Computed values

Q: What does r2SCAN+D4 give for C7H7FN2S in P-1 (at 2 GPa)?
A: The hole effective mass (harmonic mean over directions) is 3.126 m_e.

Q: What does PBEsol give for Mg2AgAlS4 in Aem2 (remark: doubtful)?
A: The hole effective mass (harmonic mean over directions) is 1.044 m_e.

Task: estimate the revTPSS result for Ti4Rh4Bi3As in P-43m.
Answer: hole effective mass (harmonic mean over directions) 0.621 m_e and median of the optical transition energies 2.543 eV

Q: What does LDA give for CI2Se4 in Pna21 (at 2 GPa)?
A: The hole effective mass (harmonic mean over directions) is 1.684 m_e.